DFT results

Within r2SCAN+rVV10, the reaction Si-O + HBr → Si-Br + H-O of one molecule with one Si-O bond in MgSiO3 glass (at the bond with the lowest transition state found) (remark: barely checked against measurements; a learned potential made the glass; probably about 0.2 eV too low, to judge by coupled cluster on molecules; the search is unsure in glasses with a metal; the molecule may have easier ways to react; a higher saddle may lie on the way; includes the molecule's move from another atom, where it may react more easily) is found to have an activation energy E_a from the lowest-energy pre-reaction state at the bond of 0.04 eV. The etch step (*NH)2(*O)SiF + HCl(g) → (*NH)2SiClF + *OH (HCl breaking the Si-O back bond) on amorphous Si2N2O with 1.7 × 10¹⁴ NH2/cm², 3.4 × 10¹⁴ OH/cm² and 3.4 × 10¹⁴ NH/cm² (at the Si that starts bonded to F at 1.59, O at 1.64, N at 1.69 and N at 1.71 Å, whose 1.64 Å bond breaks, 1.18 nm² cell) was studied in RPBE//r2SCAN+rVV10 (remark: r2SCAN+rVV10 missed its lab check on barriers; a higher saddle may lie on the way; a proton is already shared or passed in the adsorbed state; its edge-sharing tetrahedra may be unusually reactive; one patch of a glass that a learned potential made; one site of one small amorphous model; the surface is metastable, as it has a lower form), where its activation energy from the adsorbed state equals 2.08 eV. Within r2SCAN+rVV10, the reaction AlMe3 → AlMe2* + Me* (dissociative adsorption) on bare Cu(100) (1.01 nm² cell) (remark: this method missed its lab check on barriers; the saddle may be that of another motion) is found to have an activation energy from the adsorbed state of 0.29 eV, an E_TS relative to separated reactants of -1.11 eV, a barrier for the reverse reaction of 0.15 eV and an overall energy barrier (largest rise from any state to a later one) of 0.29 eV. The reaction OMe* → H2C=O* + H* (ligand's decomposition on a metal; following MeOH → OMe* + H) on bare Rh(111) facet (0.99 nm² cell) was studied in rev-vdW-DF2//r2SCAN+rVV10 (remark: its electronic state is in doubt; r2SCAN+rVV10's magnetism here may be an artefact), where its activation barrier equals 0.59 eV and its barrier for the reverse reaction equals 0.69 eV. Within r2SCAN+rVV10, the reaction Si-H* + SiH2Me2 → Si-SiHMe2* + H2 (ligand exchange on a hydrogen-ended surface) on Si(100)-2×1 slab with the dangling bond of every dimer atom saturated by one H (1.18 nm² cell) (remark: not checked against measurements) is found to have an activation energy from the adsorbed state of 2.30 eV, a TS energy relative to isolated reactants of 2.03 eV, an activation barrier for the reverse reaction, starting from the adsorbed products of 2.29 eV and an overall barrier for reaction and desorption, taken as the largest uphill energy difference from any earlier to any later state of 2.30 eV. The ligand transfer F* + SiBr4 → Br* + SiFBr3, which hands Br to a top Zn atom (originally bonded to 5 F) on ZnF2(110) slab (1.65 nm² cell) was studied in RPBE//r2SCAN+rVV10 (remark: r2SCAN+rVV10 missed its lab check on barriers), where its activation energy from the adsorbed state equals 0.69 eV, its transition state energy with respect to the separated reactants equals 1.05 eV and its reverse activation barrier relative to the adsorbed products equals 0.87 eV. Within RPBE//r2SCAN+rVV10, the reaction WF6 → WF5* + F* (dissociative adsorption) on clean (-111) facet of monoclinic HfO2 (1.31 nm² cell) (remark: r2SCAN+rVV10 missed its lab check on barriers) is found to have an activation energy from the adsorbed state of 0.27 eV, an E_TS relative to separated reactants of -0.52 eV and a barrier for the reverse reaction of 0.46 eV. Within RPBE//r2SCAN+rVV10, the ligand transfer F* + Ga(NMe2)3 → NMe2* + GaF(NMe2)2, which hands NMe2 to a top Li atom (originally bonded to 5 F) on LiF(100) (1.18 nm² cell) (remark: r2SCAN+rVV10 missed its lab check on barriers; a lower path may exist; no saddle was found; the product has a lower form) is found to have an activation energy from the adsorbed state of 2.13 eV. The etch step *Al + *OH + HF(g) + NH3(g) → *Al-F + H2O(g) + NH3(g) (HF turning OH into H2O, with NH3 as the proton's relay) on hydroxylated α-Al2O3(1-102), with 4.1 terminal OH and 4.1 bridging OH per nm² (1.22 nm² cell) was studied in HSE06-D3(BJ)//r2SCAN+rVV10 (remark: not checked against measurements; a barrierless path may exist; a higher saddle may lie on the way; the saddle covers only a later part of the step), where its activation energy E_a referenced to the path's starting point equals 0.46 eV and its TS energy relative to isolated reactants equals -2.41 eV. The reaction O-Zr(C5H5)(NMe2)(OH)* + H2O → O-Zr(C5H5)(OH)2* + HNMe2 (co-reactant's ligand exchange; following O-H* + ZrCp(NMe2)3 → O-Zr(C5H5)(NMe2)2* + HNMe2 and then O-Zr(C5H5)(NMe2)2* + H2O → O-Zr(C5H5)(NMe2)(OH)* + HNMe2; the grafted Zr is bonded to one O of the surface) on SiO2(101) (α-cristobalite, 4.9 single silanols/nm²) (1.63 nm² cell) was studied in HSE06-D3(BJ)//r2SCAN+rVV10 (remark: r2SCAN+rVV10 missed its lab check on barriers), where its activation energy from the adsorbed state equals 0.41 eV, its TS energy relative to isolated reactants equals -0.31 eV, its activation barrier for the reverse reaction, starting from the adsorbed products equals 0.94 eV and its overall barrier for reaction and desorption, taken as the largest uphill energy difference from any earlier to any later state equals 0.74 eV. Within RPBE//r2SCAN+rVV10, the etch step (*N)3SiF + HF(g) → (*N)2SiF2 + *NH (HF breaking the Si-N back bond, with a neighbouring group of the surface as the proton's relay) on β-Si3N4(10-10) with a mixed termination of 4.5 NH2 nm⁻² and 4.5 NH nm⁻² (1.32 nm² cell) (remark: r2SCAN+rVV10 missed its lab check on barriers) is found to have an activation energy from the adsorbed state of 2.00 eV, a TS energy relative to isolated reactants of 1.39 eV and a reverse activation barrier of 1.41 eV. The reaction Ge-Ge + CH3OH → Ge-OCH3 + H-Ge of one molecule with one Ge-Ge bond in GeSe glass (at the bond with the lowest transition state found) was studied in rev-vdW-DF2 on r2SCAN+rVV10 geometries (remark: barely checked against measurements; a learned potential made the glass; probably about 0.2 eV too low, to judge by coupled cluster on molecules; a higher saddle may lie on the way), where its activation energy E_a from the lowest-energy pre-reaction state at the bond equals 0.67 eV. Within HSE06-D3(BJ)//r2SCAN+rVV10, the reaction Si (second layer) + Ge (top layer) → Si (top layer) + Ge (second layer) (direct exchange between the top two layers; the two bonded atoms swap places directly, with no adatom or vacancy to help) on clean Si(001)-2×1, with its top layer of Ge (2.36 nm² cell) (remark: not checked against measurements) is found to have an activation barrier, largest rise from a minimum to a saddle of 1.91 eV and a reverse activation energy, taken as the largest rise from a minimum to a saddle point of 1.58 eV. Within r2SCAN+rVV10, the ligand transfer O* + Hacac → O-H* + acac*, which hands acac to a top Sc atom (originally bonded to 5 O) on bare (111) facet of bixbyite-structured Sc2O3 (1.67 nm² cell) (remark: not checked against measurements; a lower path may exist) is found to have an activation energy from the adsorbed state of 0.17 eV, a transition state energy with respect to the separated reactants of -1.44 eV, a reverse activation barrier, E_a,rev of 0.83 eV and an overall barrier (largest rise from any state to a later one) of 0.17 eV. The etch step *ZnF2 + *O + HF(g) + HF(g) → *ZnF2-F + *O-H + HF(g), where F is shared with Zn and Zn (HF splitting its H-F bond over ZnF2 and O, with a second HF as the proton's relay) on fluorinated w-ZnO(0001) bearing 5.6 bridging F per nm² (1.08 nm² cell) was studied in r2SCAN+rVV10 (remark: not checked against measurements; a barrierless path may exist; a higher saddle may lie on the way; the polar slab has an unscreened field; the saddle covers only a later part of the step), where its activation energy from the adsorbed state equals 0.38 eV and its TS energy relative to isolated reactants equals -1.61 eV. The reaction H2(g) + Cl* → H* + HCl(g) (exchange with a surface group; the molecule's H atom bonds to the surface group's Cl atom, and the rest of the molecule stays on the surface) at a surface In atom on InP (001) (2x4 mixed-dimer reconstruction, otherwise clean) (a neighbouring P bears H, 2.77 nm² cell) was studied in ωB97M-V//r2SCAN+rVV10 (remark: not checked against measurements), where its activation energy from the adsorbed state equals 1.60 eV, its E_TS relative to separated reactants equals 1.51 eV, its E_a,rev (from adsorbed products) equals 0.56 eV and its energetic span of the reaction path, desorption included (largest rise from any state to a later one) equals 1.60 eV. Within HSE06-D3(BJ)//r2SCAN+rVV10, the reaction PHC(CH3)3* → PC(CH3)3* + H* (decomposition of an adsorbed fragment; the group's H moves to a surface Ge atom that is bonded to its site, and its P atom bonds to a surface Ge atom that is bonded to its site) at neighbouring atoms of two dimers in one row (Ge-PHC(CH3)3 and Ge-H) on otherwise clean Ge(001)-2×1 (2.56 nm² cell) (remark: r2SCAN+rVV10 missed its lab check on barriers) is found to have an activation barrier of 0.95 eV and a barrier for the reverse reaction of 0.81 eV. Within r2SCAN on r2SCAN+rVV10 geometries, the reaction Si-O + NH3 → Si-NH2 + H-O of one molecule with one Si-O bond in La2Si2O7 glass (at one 1.61 Å bond picked as typical, with the attacked Si bonded to 4 O, and the leaving O to 1 Si and 2 La at angles of 95° and 139° to the bond) (remark: barely checked against measurements; a learned potential made the glass; other bonds change too; probably about 0.2 eV too low, to judge by coupled cluster on molecules; the search is unsure in glasses with a metal; includes the molecule's move from another atom, where it may react more easily; the attacked bond doesn't fully break) is found to have an activation energy E_a from the lowest-energy pre-reaction state at the bond of 2.15 eV. Within RPBE//r2SCAN+rVV10, the reaction TiCl3* → TiCl2* + Cl* (further dissociation; following TiCl4 → TiCl3* + Cl*; the grafted Ti is bonded to two O of the surface) on bare monoclinic ZrO2(-111) (1.33 nm² cell) (remark: not checked against measurements) is found to have an activation barrier of 0.08 eV and a barrier for the reverse reaction of 0.13 eV. Within rev-vdW-DF2//r2SCAN+rVV10, the reaction H2O → OH* + H* (dissociative adsorption) on bare Pt(111) facet (1.07 nm² cell) (remark: r2SCAN+rVV10 missed its lab check on barriers; its electronic state is in doubt) is found to have an activation energy from the adsorbed state of 0.90 eV, an E_TS relative to separated reactants of 0.53 eV, a barrier for the reverse reaction of 0.17 eV and an overall energy barrier (largest rise from any state to a later one) of 0.90 eV. The reaction O-H* + O-HfCl3* → (O)2HfCl2* + HCl (later ligand exchange; following O-H* + HfCl4 → O-HfCl3* + HCl; the grafted Hf is bonded to two O and one OH of the surface) on a-Ta2O5 with 4.7 OH/nm² (1.27 nm² cell) was studied in RPBE//r2SCAN+rVV10 (remark: r2SCAN+rVV10 missed its lab check on barriers; may be largely strain; one patch of a glass that a learned potential made), where its activation barrier, largest rise from a minimum to a saddle equals 0.82 eV, its barrier for the back reaction out of an intermediate equals 0.27 eV and its energetic span of the reaction path, desorption included (largest rise from any state to a later one) equals 0.82 eV. Within PBE0-D3(BJ) on r2SCAN+rVV10 geometries, the reaction Nb-O + CH3OH → Nb-OCH3 + H-O of one molecule with one Nb-O bond in amorphous Nb2O5 (at one 3.39 Å bond picked for a low transition state, with the attacked Nb bonded to 5 O, and the leaving O to 2 Nb at angles of 113° and 134° to the bond) (remark: barely checked against measurements; a learned potential made the glass; other bonds change too; probably about 0.2 eV too low, to judge by coupled cluster on molecules; the search is unsure in glasses with a metal; the attacked bond doesn't fully break) is found to have an activation energy E_a from the lowest-energy pre-reaction state at the bond of 0.22 eV. Within HSE06-D3(BJ)//r2SCAN+rVV10, the reaction OH* + H2S → SH* + H2O (surface group's replacement) on hydroxylated bixbyite In2O3(111) with 3.4×10¹⁴ cm⁻² bridging OH groups (1.78 nm² cell) (remark: not checked against measurements; a barrierless path may exist; the product isn't quite the equation's; the saddle may be that of another motion) is found to have an E_a from an intermediate of 0.17 eV, an E_TS relative to separated reactants of -0.59 eV, a barrier for the back reaction out of an intermediate of 0.71 eV and an energetic span of the reaction path, desorption included (largest rise from any state to a later one) of 0.50 eV. Within RPBE//r2SCAN+rVV10, the reaction As(CH3)3(g) → As(CH3)2* + CH3* (dissociative adsorption; As(CH3)2 goes to the As atom and CH3 to the Ga atom) at two bonded surface atoms (bare Ga and bare As) on bare GaAs(110) surface (1.35 nm² cell) (remark: r2SCAN+rVV10 missed its lab check on barriers; a higher saddle may lie on the way; a lower path may exist) is found to have an activation energy from the adsorbed state of 2.35 eV, an E_TS relative to separated reactants of 2.18 eV and a barrier for the reverse reaction of 2.07 eV. The reaction Pb (adatom) + Si (top layer) → Pb (top layer) + Si (adatom) (an adatom's exchange into the top layer) on clean Si(001)-2×1, strained by +1.5% in its plane (2.44 nm² cell) was studied in rev-vdW-DF2//r2SCAN+rVV10 (remark: not checked against measurements; a bare dimer is flat rather than buckled in some state; a structure isn't fully relaxed; its electronic state is in doubt; on this stretched face a flat dimer may be lower), where its activation barrier equals 1.63 eV and its barrier for the reverse reaction equals 1.23 eV. The reaction H2O(g) + Cl* → OH* + HCl(g) (exchange with a surface group; the molecule's H atom bonds to the surface group's Cl atom, and the rest of the molecule stays on the surface) at a surface Ga atom on otherwise clean GaN(10-10) (a neighbouring N bears H, 1.32 nm² cell) was studied in ωB97M-V//r2SCAN+rVV10 (remark: not checked against measurements; no saddle was found), where its activation energy from the adsorbed state equals 2.73 eV. Within r2SCAN on r2SCAN+rVV10 geometries, the reaction Si-C + H2S → Si-SH + H-C of one molecule with one Si-C bond in organosilicate glass (SiCOH) with CH2 as a quarter of its bridges (modelled as Si32C16O48H32) (at the bond with the lowest transition state found) (remark: barely checked against measurements; the glass is a bond-switching model; probably about 0.2 eV too low, to judge by coupled cluster on molecules) is found to have an activation energy E_a from the lowest-energy pre-reaction state at the bond of 2.36 eV. The reaction OH* + tBuOH → OtBu* + H2O (surface group's replacement) on hydroxyl-covered β-Ga2O3(010) surface bearing 5.8 terminal and 5.8 bridging OH groups nm⁻² (1.37 nm² cell) was studied in HSE06-D3(BJ)//r2SCAN+rVV10 (remark: not checked against measurements; the barrier may be largely the molecule's release from another site), where its activation energy from the adsorbed state equals 0.83 eV, its E_TS relative to separated reactants equals -0.12 eV, its E_a,rev (from adsorbed products) equals 0.70 eV and its energetic span of the reaction path, desorption included (largest rise from any state to a later one) equals 0.86 eV. Within RPBE//r2SCAN+rVV10, the reaction Si2H6(g) → SiH3* + SiH3* (dissociative adsorption; SiH3 goes to the N atom and SiH3 to the Al atom) at two bonded surface atoms (bare Al and bare N) on clean (10-10) surface of AlN (1.23 nm² cell) (remark: r2SCAN+rVV10 missed its lab check on barriers; a higher saddle may lie on the way; other bonds change too) is found to have an energy barrier from the path's initial state of 0.11 eV, a TS energy relative to isolated reactants of -0.99 eV and an activation energy of the backward reaction of 0.71 eV. Within rev-vdW-DF2 on r2SCAN+rVV10 geometries, the reaction Si-C + CH3OH → Si-OCH3 + H-C of one molecule with one Si-C bond in amorphous SiBCN with 8% H (modelled as Si28B24N54C8H10) (at the bond with the lowest transition state found) (remark: barely checked against measurements; the glass is a bond-switching model; this glass's gap and easiest reactions may be those of defects; probably about 0.2 eV too low, to judge by coupled cluster on molecules; the molecule may have easier ways to react; the attacked bond doesn't fully break) is found to have an activation energy E_a from the lowest-energy pre-reaction state at the bond of 0.67 eV. Within HSE06-D3(BJ)//r2SCAN+rVV10, the ligand transfer F* + B(CH3)3 → CH3* + BF(CH3)2, which hands CH3 to a top Ga atom (originally bonded to 5 F) on GaF3(01-12) slab at its fivefold-coordinated site (2.01 nm² cell) (remark: r2SCAN+rVV10 missed its lab check on barriers; a lower path may exist) is found to have an activation energy from the adsorbed state of 0.25 eV, a transition state energy with respect to the separated reactants of -0.40 eV and a reverse activation barrier relative to the adsorbed products of 0.63 eV. Within rev-vdW-DF2//r2SCAN+rVV10, the reaction PHC(CH3)3* → PH* + H* + CH2C(CH3)2(g) (β-hydride elimination; the group's β H atom goes to a surface Sb atom that is three or more bonds from its site) at two bonded surface atoms (Ga-PHC(CH3)3 and Sb-H) on otherwise clean GaSb(110) (1.58 nm² cell) (remark: not checked against measurements; a lower path may exist) is found to have an energy barrier measured from the start of the path of 2.65 eV, an E_a,rev (from adsorbed products) of 0.18 eV and an energetic span of the reaction path, desorption included (largest rise from any state to a later one) of 2.75 eV.